Relaxed structures from a DFT study of an extra He atom in amorphous Ti37Al27C36

They can include metastable forms, forms that only their symmetry keeps from distorting, and reference structures, such as a clean host or a free molecule. Many lattices were held, and may come from another functional. Learned potentials proposed many of the starting structures, and made any amorphous part.

A cell of the glass after its guest was taken out (30 Al, 40 C and 40 Ti atoms), relaxed in r2SCAN:
110
Lattice="11.2865 0.076 -0.1078 0.0751 11.1126 0.0638 -0.1044 0.0649 10.8659" pbc="T T T"
C 1.579 0.395 0.082
Ti 2.19 9.237 0.097
C 1.103 4.7 0.188
Ti 1.377 2.603 0.263
Ti 6.899 4.899 0.343
C 6.502 9.525 0.39
Al 3.233 6.673 0.499
Ti 9.364 1.363 0.601
Ti 6.489 0.424 0.727
Ti 10.33 4.473 0.682
C 10.06 10.564 0.709
Ti 10.723 8.535 1.022
Al 3.365 0.59 1.104
C 1.335 7.49 1.076
C 6.858 6.559 1.587
Al 7.607 8.435 1.622
Ti 4.601 9.102 1.847
C 10.385 2.856 1.94
Ti 0.672 10.868 2.013
Ti 5.012 5.372 2.11
C 2.754 10.067 2.128
C 8.067 1.131 2.199
Al 3.376 2.987 2.232
Ti 1.38 5.665 2.177
Al 8.735 6.038 2.152
Al 8.14 3.192 2.265
C 3.295 6.367 2.495
Ti 9.11 10.326 2.631
C 11.002 9.207 2.946
Al 0.925 2.78 2.978
Ti 1.878 8.322 3.013
C 4.095 7.454 3.112
Ti 10.037 1.542 3.542
Ti 6.311 7.206 3.637
C 0.745 0.749 3.7
Al 5.585 3.199 3.695
Ti 10.116 4.422 3.819
Al 10.634 7.505 3.91
C 8.922 6.377 4.109
C 1.18 6.524 4.133
Al 5.946 10.226 4.124
Ti 2.774 11.056 4.068
Ti 7.523 1.293 4.2
C 8.709 3.055 4.406
C 5.684 5.3 4.456
Ti 3.535 5.906 4.544
C 9.076 10.901 4.589
Al 3.154 3.072 4.8
Ti 11.168 10.106 4.798
Al 1.147 4.749 5.05
Ti 4.05 8.583 4.991
C 2.017 9.361 5.024
Ti 7.633 4.908 5.091
C 6.205 8.444 5.278
Al 0.803 1.638 5.439
Ti 8.252 8.389 5.495
C 4.511 10.515 5.615
C 2.704 1.459 5.854
Ti 1.465 7.578 5.939
C 10.525 8.187 5.91
Ti 4.869 1.314 6.031
C 10.764 4.712 5.995
Al 9.734 6.344 6.031
Al 5.232 4.151 6.147
C 3.589 7.092 6.319
Ti 9.9 2.883 6.358
Ti 5.704 6.79 6.471
Al 8.625 11.16 6.458
C 7.885 6.412 6.72
Ti 2.7 10.506 6.786
Al 7.233 2.577 6.896
Ti 6.027 9.693 6.951
Al 2.942 5.392 7.151
Al 11.212 0.408 7.347
C 2.954 1.436 7.275
C 8.096 9.529 7.463
Ti 10.058 9.089 7.733
Al 0.182 5.091 7.902
Al 1.34 2.682 8.133
Al 4.028 2.966 8.11
Ti 8.218 4.96 8.235
Al 7.518 7.731 8.236
C 1.6 6.503 8.308
Al 1.312 8.687 8.336
Ti 3.635 7.747 8.423
C 5.6 8.239 8.4
Al 9.094 1.215 8.608
Al 5.96 0.958 8.76
C 2.919 9.751 8.807
Al 5.329 5.179 8.912
Ti 2.75 0.724 9.302
Al 10.338 3.311 9.274
C 10.031 5.39 9.282
C 7.133 6.056 9.508
C 2.712 2.826 9.71
Ti 2.585 4.818 9.692
C 10.098 8.293 9.83
C 0.047 8.897 9.763
Ti 4.854 9.882 9.764
Al 7.368 2.842 9.914
C 7.694 0.85 9.977
Al 11.209 10.998 10.026
Ti 0.457 6.633 10.156
Ti 8.347 9.861 10.204
C 4.636 0.778 10.399
Ti 8.846 6.836 10.397
Ti 5.905 7.557 10.528
Ti 4.535 2.924 10.69
C 4.571 5.172 10.849
C 3.981 8.353 10.838

A cell of the glass after its guest was taken out (30 Al, 40 C and 40 Ti atoms), relaxed in r2SCAN:
110
Lattice="11.2865 0.076 -0.1078 0.0751 11.1126 0.0638 -0.1044 0.0649 10.8659" pbc="T T T"
C 4.668 5.093 -0.008
C 1.59 0.388 0.084
Ti 2.2 9.231 0.088
C 1.103 4.691 0.193
Ti 1.381 2.595 0.265
Ti 6.894 4.905 0.357
C 6.509 9.519 0.381
Al 3.241 6.669 0.496
Ti 9.371 1.36 0.62
Ti 6.492 0.413 0.735
Ti 10.323 4.464 0.703
C 10.073 10.562 0.705
Ti 10.733 8.532 1.01
Al 3.372 0.586 1.108
C 1.345 7.485 1.067
C 6.84 6.567 1.59
Al 7.61 8.431 1.615
Ti 4.605 9.088 1.843
C 10.353 2.852 1.975
Ti 0.681 10.864 2.014
Ti 5.008 5.37 2.118
Al 8.731 6.038 2.14
C 2.76 10.06 2.124
C 8.065 1.11 2.212
Al 3.363 2.988 2.246
Ti 1.383 5.657 2.176
Al 8.126 3.174 2.272
C 3.3 6.375 2.496
Ti 9.116 10.307 2.613
C 11.024 9.194 2.928
Al 0.902 2.764 2.984
Ti 1.884 8.314 3.008
C 4.099 7.453 3.122
Ti 10.011 1.503 3.576
C 0.735 0.738 3.709
Al 5.576 3.201 3.707
Ti 6.359 7.194 3.656
Ti 10.094 4.405 3.824
Al 10.632 7.484 3.877
C 8.881 6.389 4.085
C 1.185 6.517 4.129
Al 5.909 10.233 4.109
Ti 2.777 11.05 4.07
Ti 7.499 1.27 4.204
C 8.686 3.03 4.423
C 5.685 5.297 4.468
Ti 3.528 5.904 4.55
C 9.036 10.797 4.596
Al 3.136 3.08 4.815
Ti 11.195 10.084 4.781
Ti 4.055 8.579 4.993
C 2.024 9.352 5.022
Al 1.114 4.752 5.064
Ti 7.629 4.894 5.111
C 6.243 8.463 5.268
Al 0.795 1.634 5.445
Ti 8.333 8.714 5.367
C 4.504 10.514 5.62
C 2.696 1.458 5.858
Ti 1.451 7.576 5.938
C 10.509 8.217 5.864
Ti 4.855 1.312 6.04
C 10.698 4.763 5.986
Al 9.646 6.412 6
Al 5.224 4.155 6.156
C 3.595 7.086 6.322
Al 8.627 0.114 6.405
Ti 9.905 2.891 6.374
Ti 5.721 6.803 6.473
C 7.835 6.316 6.752
Ti 2.693 10.505 6.79
Al 7.228 2.566 6.89
Ti 6.047 9.716 6.938
Al 2.928 5.388 7.152
C 2.951 1.437 7.278
C 8.118 9.564 7.432
Al -0.069 0.334 7.466
Ti 10.072 9.084 7.727
Al 0.144 5.115 7.882
Al 1.345 2.691 8.119
Al 4.031 2.965 8.116
Al 7.547 7.726 8.19
Ti 8.216 4.918 8.264
C 1.594 6.492 8.308
Al 1.326 8.676 8.337
Ti 3.655 7.743 8.415
C 5.625 8.249 8.38
Al 9.097 1.257 8.63
Al 5.968 0.963 8.77
C 2.928 9.75 8.803
Al 5.33 5.174 8.921
Ti 2.752 0.723 9.304
Al 10.374 3.323 9.292
C 10.037 5.386 9.305
C 7.137 6.044 9.516
C 2.711 2.822 9.711
Ti 2.582 4.815 9.696
C 10.105 8.298 9.822
C 0.057 8.897 9.759
Ti 4.862 9.884 9.755
C 7.701 0.851 9.989
Al 7.363 2.837 9.959
Al 11.218 10.999 10.027
Ti 0.46 6.627 10.153
Ti 8.357 9.864 10.204
C 4.639 0.774 10.404
Ti 8.854 6.832 10.377
Ti 5.92 7.563 10.508
Ti 4.531 2.921 10.698
C 3.993 8.345 10.826

A cell of the glass with one added He atom (30 Al, 40 C, 1 He and 40 Ti atoms), relaxed in r2SCAN:
111
Lattice="11.2865 0.076 -0.1078 0.0751 11.1126 0.0638 -0.1044 0.0649 10.8659" pbc="T T T"
C 1.574 0.389 0.042
C 4.683 5.084 0.014
C 4.108 8.315 0.032
Ti 2.186 9.234 0.107
Ti 1.377 2.588 0.203
C 1.15 4.711 0.218
Ti 6.838 4.971 0.367
C 6.515 9.569 0.414
Ti 9.37 1.359 0.593
Al 3.325 6.657 0.56
Ti 10.364 4.505 0.676
C 10.047 10.566 0.695
Ti 6.462 0.498 0.757
Ti 10.723 8.55 1.014
Al 3.34 0.591 1.079
C 1.36 7.498 1.096
C 6.821 6.604 1.65
Al 7.62 8.453 1.62
C 10.361 2.892 1.943
Ti 4.588 9.192 1.898
Ti 0.658 10.874 2.006
Al 3.259 3.087 2.083
C 2.695 10.078 2.127
C 8.086 1.164 2.202
Al 8.249 3.232 2.199
Ti 1.396 5.702 2.189
Al 8.726 6.06 2.161
Ti 5.128 5.262 2.353
C 3.362 6.332 2.515
Ti 9.101 10.341 2.623
Al 0.885 2.777 2.945
C 10.992 9.218 2.944
Ti 1.875 8.349 3.033
Al 4.985 1.286 3.096
He 5.855 3.636 3.12
C 4.08 7.48 3.125
Ti 10.013 1.555 3.56
C 0.704 0.76 3.693
Ti 6.329 7.274 3.666
Ti 10.13 4.44 3.846
Al 10.642 7.52 3.909
C 8.946 6.396 4.121
C 1.191 6.53 4.143
Ti 2.725 11.073 4.074
Ti 7.489 1.339 4.171
Al 6.037 10.155 4.23
C 8.633 3.101 4.381
Al 3.245 3.013 4.632
C 5.729 5.498 4.587
Ti 3.527 5.928 4.561
C 9.034 10.903 4.588
Ti 11.147 10.118 4.791
Ti 4.041 8.59 5.02
C 2.002 9.359 5.042
Al 1.178 4.73 5.059
Ti 7.669 4.987 5.13
Al 0.783 1.696 5.409
C 6.223 8.447 5.354
Ti 8.285 8.452 5.528
C 4.503 10.475 5.676
C 2.682 1.481 5.821
Al 5.247 4.057 5.891
Ti 1.454 7.586 5.949
C 10.535 8.212 5.918
Ti 4.844 1.272 6.041
C 10.77 4.719 5.997
Al 9.761 6.374 6.049
Ti 9.859 2.891 6.348
C 3.605 7.09 6.344
Ti 5.724 6.779 6.481
Al 8.593 11.204 6.456
C 7.92 6.431 6.762
Ti 2.69 10.513 6.787
Al 7.196 2.618 6.885
Ti 6.036 9.701 7.017
Al 2.956 5.378 7.148
C 2.934 1.481 7.239
Al 11.188 0.469 7.334
C 8.112 9.564 7.492
Ti 10.089 9.147 7.747
Al 0.2 5.111 7.902
Al 1.376 2.725 8.104
Al 4.071 2.995 8.073
Ti 8.228 4.971 8.252
C 1.627 6.498 8.334
Al 7.545 7.752 8.26
Al 1.337 8.68 8.347
Ti 3.655 7.75 8.411
C 5.621 8.237 8.437
Al 9.065 1.278 8.595
Al 5.98 0.976 8.761
C 2.939 9.755 8.806
Al 5.347 5.191 8.925
Ti 2.758 0.745 9.277
Al 10.356 3.333 9.255
C 10.057 5.403 9.291
C 7.147 6.069 9.54
C 2.73 2.84 9.675
Ti 2.624 4.832 9.703
C 10.114 8.309 9.819
C 0.071 8.901 9.769
Ti 4.848 9.906 9.784
C 7.699 0.901 9.985
Al 7.362 2.885 9.966
Al 11.197 10.998 10.008
Ti 0.491 6.643 10.179
Ti 8.321 9.899 10.201
C 4.628 0.789 10.357
Ti 8.884 6.843 10.39
Ti 5.922 7.613 10.549
Ti 4.529 2.914 10.7

A cell of the glass after its guest was taken out (30 Al, 40 C and 40 Ti atoms), relaxed in r2SCAN:
110
Lattice="11.2865 0.076 -0.1078 0.0751 11.1126 0.0638 -0.1044 0.0649 10.8659" pbc="T T T"
C 1.585 0.384 0.037
C 4.704 5.003 -0.001
C 4.114 8.282 0.012
Ti 2.189 9.228 0.11
Ti 1.379 2.571 0.17
C 1.159 4.694 0.232
Ti 6.806 4.969 0.368
C 6.529 9.554 0.396
Ti 9.338 1.402 0.636
Al 3.46 6.598 0.625
Ti 6.457 0.469 0.749
Ti 10.368 4.495 0.708
C 10.038 10.587 0.708
Ti 10.726 8.576 1.004
Al 3.361 0.606 1.103
C 1.412 7.481 1.141
Al 7.61 8.427 1.623
C 6.745 6.574 1.684
Ti 4.563 9.148 1.882
C 10.268 2.929 1.995
Al 3.18 3.128 2.044
Ti 0.658 10.906 1.995
C 2.705 10.101 2.123
C 8.057 1.162 2.229
Ti 1.443 5.713 2.177
Al 8.672 6.033 2.171
Al 8.034 3.24 2.286
Ti 5.288 4.88 2.529
C 3.623 6.187 2.518
Ti 9.075 10.343 2.622
Al 0.837 2.772 2.914
C 10.983 9.227 2.943
Al 5.069 1.693 3.048
C 3.994 7.508 3.121
Ti 1.811 8.433 3.057
Ti 9.981 1.557 3.579
Ti 6.234 7.284 3.629
C 0.692 0.782 3.689
Ti 10.131 4.428 3.843
Al 10.658 7.504 3.901
C 8.982 6.368 4.114
C 1.241 6.555 4.118
Ti 2.75 11.127 4.061
Ti 7.48 1.349 4.225
Al 5.953 10.236 4.18
C 8.662 3.083 4.447
Ti 3.518 5.947 4.543
Al 3.213 3.033 4.612
C 5.729 5.494 4.568
C 9.037 10.897 4.592
Ti 11.127 10.129 4.786
Ti 4.032 8.597 4.982
C 1.997 9.391 5.034
Al 1.181 4.758 5.051
Ti 7.665 4.96 5.088
C 6.218 8.468 5.313
Al 0.767 1.704 5.41
Ti 8.28 8.437 5.49
C 4.489 10.488 5.665
C 2.669 1.487 5.812
Al 5.236 4.038 5.843
C 10.54 8.203 5.903
Ti 4.829 1.281 6.032
C 10.798 4.733 6.006
Al 9.757 6.365 6.043
Ti 1.454 7.615 5.951
C 3.601 7.115 6.336
Ti 9.87 2.919 6.377
Ti 5.728 6.766 6.444
Al 8.636 11.187 6.466
C 7.91 6.424 6.733
Ti 2.679 10.513 6.778
Al 7.184 2.634 6.904
Ti 6.046 9.703 6.985
Al 2.968 5.393 7.149
C 2.923 1.487 7.229
Al 11.179 0.458 7.34
C 8.12 9.541 7.461
Ti 10.098 9.122 7.741
Al 0.21 5.124 7.918
Al 1.37 2.719 8.105
Al 4.065 2.996 8.064
Ti 8.226 4.971 8.234
Al 7.551 7.743 8.238
C 1.643 6.501 8.364
Ti 3.67 7.754 8.396
C 5.633 8.241 8.418
Al 1.344 8.669 8.362
Al 9.068 1.281 8.61
Al 5.962 0.979 8.76
C 2.945 9.751 8.802
Al 5.367 5.189 8.896
Ti 2.764 0.737 9.278
Al 10.341 3.345 9.272
C 10.068 5.403 9.304
C 7.16 6.07 9.541
C 2.738 2.832 9.665
Ti 2.644 4.829 9.718
C 10.127 8.308 9.82
C 0.092 8.896 9.799
Ti 4.855 9.895 9.778
C 7.689 0.898 9.982
Al 7.346 2.884 9.95
Al 11.191 11.001 10.021
Ti 0.514 6.64 10.212
Ti 8.339 9.904 10.214
C 4.627 0.76 10.372
Ti 8.906 6.83 10.379
Ti 5.946 7.619 10.519
Ti 4.531 2.887 10.713

A cell of the glass with one added He atom (30 Al, 40 C, 1 He and 40 Ti atoms), relaxed in r2SCAN:
111
Lattice="11.2547 -0.2421 0.0529 -0.2423 11.3193 0.2202 0.0517 0.2274 10.7646" pbc="T T T"
Ti 7.421 0.005 0.145
Al 4.586 4.03 0.191
Ti 10.585 7.92 0.244
C 7.951 5.772 0.549
C 9.245 1.576 0.555
C 9.393 6.024 0.581
Ti -0.012 2.484 0.769
Ti 8.731 3.821 0.794
Al 3.961 6.453 0.848
Ti 9.868 10.782 0.75
Al 3.239 1.722 0.853
Al 11.126 5.04 0.874
Ti 5.777 8.631 1.093
C 8.755 9.006 1.086
Ti 6.194 2.174 1.232
Al 1.377 10.933 1.408
Al 3.019 8.798 1.485
C 5.849 10.55 1.78
Al 2.048 4.077 1.887
C 0.109 0.725 1.977
Ti 6.301 5.401 2.042
Al 1.503 6.823 2.134
Ti 8.493 7.132 2.098
C 9.606 9.065 2.249
C 6.649 0.368 2.254
C 7.518 3.382 2.35
C 6.623 7.643 2.743
Ti 4.06 10.932 2.804
Ti 8.77 1.363 2.935
Ti 7.524 9.771 2.888
C 10.905 1.337 3.063
Ti 4.241 3.068 3.087
C 6.336 3.368 3.154
Ti 1.772 1.449 3.372
Al 3.717 5.678 3.511
Al 10.738 7.812 3.455
Al 4.81 8.042 3.512
Al 11.012 5.044 3.601
Ti 10.289 10.488 3.733
C 9.382 6.36 3.835
C 3.979 1.196 3.876
Ti 8.489 4.282 3.975
Al 1.685 9.863 4.094
Ti 6.316 1.273 4.206
C 3.171 0.148 4.479
C 8.329 10.844 4.526
Ti 7.1 6.927 4.675
C 8.573 2.325 4.845
Al 1.947 4.113 4.812
Ti 10.762 2.362 4.861
C 3.896 4.255 4.995
Ti 5.922 4.338 4.991
Al 1.545 7.055 5.13
C 1.558 2.243 5.285
C 8.778 9.736 5.32
C 5.348 8.27 5.403
Ti 3.953 9.844 5.623
Ti 3.602 2.032 5.739
C 7.715 5.151 5.728
Ti 6.636 9.88 5.68
Al 9.401 6.386 5.849
Al 10.807 9.041 5.906
Ti 4.267 6.663 6.044
Ti 1.494 0.284 6.129
C 5.94 0.32 6.145
Ti 8.78 0.649 6.179
Al -0.069 4.98 6.28
C 6.293 7.802 6.407
Al 6.197 2.269 6.672
C 10.617 1.44 6.801
Ti 8.596 3.574 6.771
Al 2.014 8.801 7.044
Al 4.277 4.19 7.141
C 5.148 10.532 7.18
Ti 1.17 2.807 7.327
Ti 8.465 8.603 7.255
Ti 6.743 5.897 7.42
Al 2.035 5.701 7.527
C 2.819 1.32 7.593
C 0.085 0.939 7.685
C 7.832 1.861 7.72
Ti -0.112 7.427 7.779
Al 3.346 10.853 8.061
C 8.485 10.451 8.235
Ti 6.77 0.049 8.288
Ti 5.631 8.568 8.299
C 7.892 4.658 8.517
C 7.337 7.505 8.736
Ti 10.562 10.133 8.748
Al 4.146 2.124 8.899
Al 4.164 6.081 8.922
Ti 9.67 1.8 9.042
C 9.031 4.076 9.037
Al 10.994 4.418 9.011
C 9.881 8.186 9.064
Ti 6.941 2.866 9.242
He 4.001 8.544 9.222
Ti 1.524 0.986 9.281
Ti 8.952 6.314 9.307
C 0.499 2.863 9.466
C 8.754 11.074 9.521
Al 1.848 9.457 9.825
C 5.702 1.307 9.893
Al 2.179 3.914 9.904
Ti 8.047 9.118 9.926
Al 1.686 6.732 9.98
C 6.092 9.873 10.008
Al 6.404 6.489 10.209
C 0.356 10.507 10.55
Ti 4.416 11.013 10.717
C 8.098 2.244 10.751

A cell of the glass with one added He atom (30 Al, 40 C, 1 He and 40 Ti atoms), relaxed in r2SCAN:
111
Lattice="11.2547 -0.2421 0.0529 -0.2423 11.3193 0.2202 0.0517 0.2274 10.7646" pbc="T T T"
Ti 7.433 0.017 0.134
Ti 10.594 7.894 0.213
C 7.908 5.766 0.526
Al 3.937 6.795 0.549
C 9.264 1.566 0.564
C 9.366 5.991 0.561
Ti 9.902 10.755 0.739
Ti 0.003 2.441 0.761
Ti 8.701 3.821 0.783
Al 4.212 4.272 0.764
Al 3.265 1.733 0.867
Al 11.086 5.003 0.903
Ti 5.792 8.691 1.094
C 8.787 8.991 1.079
Ti 6.16 2.191 1.225
Al 1.413 10.952 1.375
Al 3.019 8.876 1.691
C 5.882 10.589 1.795
C 0.128 0.695 1.977
Al 1.882 3.987 2.049
Ti 6.27 5.463 2.045
Al 1.507 6.808 2.052
Ti 8.507 7.123 2.08
C 9.628 9.053 2.249
C 6.668 0.414 2.265
C 7.484 3.397 2.341
C 6.655 7.663 2.718
Ti 4.132 10.98 2.847
Ti 8.783 1.348 2.922
Ti 7.555 9.776 2.868
C 10.922 1.311 3.061
Ti 4.22 3.05 3.162
C 6.326 3.401 3.178
Ti 1.78 1.417 3.398
Al 3.646 5.655 3.363
Al 10.759 7.8 3.433
Al 4.84 7.975 3.477
Al 11.03 5.082 3.65
Ti 10.306 10.473 3.739
C 9.383 6.361 3.826
C 3.976 1.184 3.934
Ti 8.486 4.284 3.961
Al 1.681 9.858 4.087
Ti 6.35 1.328 4.228
C 3.173 0.115 4.501
C 8.347 10.829 4.514
Ti 7.119 6.941 4.673
C 8.601 2.322 4.829
Ti 10.781 2.334 4.867
Al 1.945 4.118 4.883
C 3.887 4.307 4.972
Ti 5.913 4.355 5.007
Al 1.523 7.086 5.118
C 1.57 2.216 5.304
C 8.779 9.73 5.331
C 5.351 8.259 5.35
Ti 3.946 9.805 5.604
Ti 6.625 9.883 5.624
C 7.711 5.168 5.706
Ti 3.595 2.005 5.783
Al 9.403 6.397 5.839
Ti 4.244 6.644 5.942
Al 10.848 9.017 5.915
Ti 1.507 0.23 6.146
C 5.994 0.337 6.152
Ti 8.793 0.628 6.166
Al 11.123 4.692 6.356
C 6.265 7.821 6.389
Al 6.164 2.295 6.716
Ti 8.551 3.563 6.722
C 10.646 1.383 6.793
Al 4.167 4.233 7.132
C 5.169 10.537 7.128
Al 2.178 8.591 7.183
Ti 8.439 8.619 7.243
Ti 1.181 2.775 7.333
Ti 6.733 5.934 7.396
Al 1.984 5.682 7.46
C 2.816 1.211 7.585
C 0.111 0.9 7.689
C 7.871 1.831 7.696
Ti 11.12 7.155 7.825
Al 3.374 10.741 8.084
C 8.521 10.462 8.25
Ti 6.8 0.044 8.269
Ti 5.576 8.679 8.287
C 7.886 4.645 8.485
Al 4.084 6.426 8.735
C 7.302 7.54 8.722
Al 4.121 2.054 8.829
Ti 10.583 10.097 8.753
Ti 9.71 1.775 9.031
C 9.037 4.072 9.004
C 9.876 8.162 9.049
Al 10.998 4.392 9.051
Ti 7.038 2.807 9.214
Ti 1.534 0.947 9.292
Ti 8.906 6.304 9.295
C 0.545 2.846 9.467
He 5.675 4.064 9.533
C 8.795 11.062 9.54
C 5.677 1.371 9.916
Al 2.253 3.883 9.875
Al 1.627 6.66 9.922
Ti 8.047 9.119 9.932
Al 1.997 9.378 9.929
C 6.112 9.926 10.001
Al 6.368 6.606 10.207
C 0.396 10.432 10.538
Ti 4.411 11.011 10.71
C 8.115 2.224 10.769

A cell of the glass with one added He atom (30 Al, 40 C, 1 He and 40 Ti atoms), relaxed in r2SCAN:
111
Lattice="11.3664 -0.0949 0.0507 -0.0929 10.8277 -0.1301 0.0489 -0.1298 11.0507" pbc="T T T"
Al 2.721 7.572 -0.038
Al 0.122 8.77 -0.035
Al 2.3 10.422 -0.04
Al 6.539 0.834 0.219
C 10.287 1.793 0.181
Al 8.629 9.115 0.191
Al 9.629 6.649 0.342
Al 9.382 3.874 0.358
Al 2.183 2.355 0.52
Ti 6.86 3.768 0.973
Al 4.796 8.902 1.067
C 5.476 2.262 1.232
Al 8.757 1.383 1.507
Ti 7.026 6.983 1.6
C 5.562 5.249 1.713
Ti 0.649 6.73 1.712
Ti 11.144 0.003 1.866
Ti 4.344 0.621 1.859
Ti 11.112 2.851 2.017
C 0.227 8.909 2.031
Ti 4.279 3.541 2.205
Ti 2.297 9.064 2.261
Ti 6.986 9.999 2.328
Ti 3.986 6.57 2.437
Al 1.983 4.566 2.586
C 5.904 8.269 2.627
C 9.127 10.551 2.557
Ti 9.649 8.484 2.684
C 0.051 4.896 2.801
Al 2.166 1.66 2.881
Al 6.405 2.174 3.135
Al 9.038 5.989 3.213
C 1.941 7.101 3.243
C 0.24 1.471 3.337
Al 8.64 3.401 3.314
C 5.781 0.376 3.455
C 2.928 10.722 3.463
Ti 6.221 5.098 3.673
C 10.379 4.361 3.777
C 8.54 9.971 3.807
Ti 4.649 9.521 3.995
Al 0.515 8.507 4.099
C 5.096 3.386 4.194
Ti 9.745 0.946 4.436
C 4.696 6.478 4.376
C 10.152 7.287 4.416
C 2.502 9.679 4.429
Ti 0.671 5.984 4.528
Ti 4.245 1.484 4.632
Ti 0.705 3.145 4.593
Ti 7.086 7.76 4.551
Ti 1.06 0.247 4.842
C 8.083 2.189 4.835
Ti 3.382 4.471 4.943
Ti 2.943 7.588 5.01
Ti 6.98 0.078 5.216
C 5.023 7.7 5.162
C 10.607 4.415 5.318
C 7.388 5.711 5.621
Ti 9.573 9.098 5.611
Ti 6.637 3.441 5.701
C 2.152 1.745 5.801
C 5.03 -0.084 6.064
C 2.053 5.973 6.093
Ti 9.608 6.085 6.072
C 10.739 0.099 6.221
C 8.014 1.604 6.197
C 2.021 3.112 6.243
C 7.436 8.997 6.226
Ti 5.322 5.973 6.335
Ti 9.342 3.222 6.526
C 3.292 5.616 6.669
Ti 5.397 8.867 6.804
Ti 3.177 0.079 6.916
C 7.835 4.934 6.876
Al 0.778 7.52 6.924
Al 5.37 1.655 7.124
Ti 0.578 4.676 7.133
Ti 0.422 1.8 7.153
Al 9.132 0.394 7.384
Ti 7.582 7.166 7.374
C 8.302 9.289 7.395
Al 0.346 10.003 7.449
Ti 3.222 3.487 7.945
C 10.794 6.318 7.896
C 5.633 6.904 8.138
C 10.58 3.211 8.182
He 6.881 1.216 8.329
C 3.993 1.44 8.529
Ti 3.597 6.206 8.622
Ti 9.85 8.113 8.624
Al 2.542 8.84 8.649
Ti 6.398 4.591 8.731
Ti 9.397 4.967 8.781
C 1.787 4.744 8.942
Al 2.109 1.172 9.168
Al 7.442 9.687 9.168
Al 9.381 2.03 9.348
Al 4.537 10.654 9.431
C 4.431 4.479 9.524
Ti 0.624 6.297 9.589
Al 5.206 8.154 9.619
Ti 0.426 3.431 9.817
C 8.04 3.516 9.89
C 6.792 2.924 9.985
Al 7.547 6.789 9.969
Al 11.016 0.045 10.076
Ti 4.843 2.548 10.235
C 10.758 4.965 10.701
Al 2.76 4.643 10.793
Al 5.179 5.765 10.949

A cell of the glass after its guest was taken out (30 Al, 40 C and 40 Ti atoms), relaxed in r2SCAN:
110
Lattice="11.3664 -0.0949 0.0507 -0.0929 10.8277 -0.1301 0.0489 -0.1298 11.0507" pbc="T T T"
Al 0.112 8.775 -0.053
Al 2.721 7.564 -0.043
Al 2.31 10.415 -0.049
Al 8.486 9.077 0.103
Al 6.546 0.873 0.233
C 10.265 1.793 0.17
Al 9.622 6.655 0.323
Al 9.379 3.873 0.356
Al 2.187 2.343 0.525
Ti 6.855 3.775 0.972
Al 4.795 8.898 1.077
C 5.474 2.273 1.242
Al 8.765 1.389 1.517
Ti 7.012 6.992 1.588
C 5.554 5.249 1.722
Ti 0.638 6.731 1.702
Ti 11.159 0.005 1.87
Ti 4.347 0.621 1.868
Ti 11.107 2.853 2.022
C 0.213 8.906 2.004
Ti 4.273 3.542 2.216
Ti 2.296 9.066 2.25
Ti 6.99 10.007 2.328
Ti 3.976 6.571 2.442
Al 1.978 4.573 2.588
C 5.908 8.276 2.636
Ti 9.629 8.491 2.648
C 9.134 10.563 2.552
C 0.047 4.899 2.8
Al 2.176 1.668 2.895
Al 6.402 2.184 3.151
Al 9.037 5.991 3.188
C 1.929 7.113 3.239
C 0.248 1.471 3.343
Al 8.637 3.402 3.319
C 5.787 0.382 3.461
C 2.941 10.73 3.465
Ti 6.216 5.1 3.685
C 10.378 4.36 3.776
C 8.546 9.98 3.799
Ti 4.657 9.517 3.995
Al 0.498 8.513 4.071
C 5.093 3.387 4.219
Ti 9.747 0.956 4.424
C 4.699 6.493 4.381
C 10.126 7.294 4.394
C 2.507 9.684 4.412
Ti 0.667 5.991 4.525
Ti 0.708 3.149 4.594
Ti 7.081 7.744 4.553
Ti 4.258 1.473 4.672
Ti 1.064 0.242 4.851
C 8.069 2.19 4.851
Ti 3.375 4.481 4.947
Ti 2.937 7.602 5.006
Ti 6.988 0.072 5.216
C 5.018 7.714 5.179
C 10.605 4.416 5.316
C 7.375 5.697 5.63
Ti 9.58 9.103 5.581
Ti 6.615 3.429 5.737
C 2.166 1.747 5.814
C 5.024 -0.069 6.057
C 2.044 5.983 6.088
Ti 9.601 6.077 6.061
C 10.736 0.107 6.217
C 7.995 1.607 6.221
C 2.022 3.12 6.241
C 7.454 8.997 6.228
Ti 5.311 5.984 6.349
Ti 9.34 3.221 6.52
C 3.28 5.639 6.672
Ti 5.412 8.897 6.819
C 7.84 4.923 6.877
Al 0.763 7.522 6.928
Ti 3.198 0.122 6.955
Ti 0.584 4.672 7.131
Ti 0.425 1.8 7.156
Al 5.583 1.524 7.293
Al 9.113 0.397 7.364
Ti 7.581 7.159 7.371
C 8.351 9.236 7.389
Al 0.34 10.01 7.456
Ti 3.235 3.462 7.931
C 10.781 6.316 7.892
C 10.559 3.185 8.185
C 5.651 6.905 8.157
C 3.995 1.423 8.527
Ti 3.604 6.195 8.637
Ti 9.832 8.132 8.632
Al 2.565 8.838 8.642
Ti 6.396 4.545 8.72
Ti 9.394 4.954 8.774
C 1.784 4.728 8.938
Al 7.468 9.992 9.056
Al 2.106 1.167 9.181
Al 9.322 2.011 9.355
Al 4.578 10.645 9.417
C 4.434 4.454 9.519
Ti 0.619 6.291 9.58
Al 5.276 8.161 9.639
Ti 0.415 3.417 9.816
C 8.033 3.519 9.904
C 6.809 2.871 9.97
Al 7.539 6.703 9.959
Al 11.001 0.045 10.076
Ti 4.848 2.528 10.225
C 10.76 4.962 10.701
Al 2.755 4.626 10.785
Al 5.172 5.747 10.947
